DFT results

According to PBEsol, CuPt-ordered Ga$_2$AsSb (R3m, #160) has a lattice constant a of 4.166 Å, a lattice constant c of 20.43 Å, a density of 5.452 g/cm³ and a mean distance to the nearest neighbour of 2.503 Å.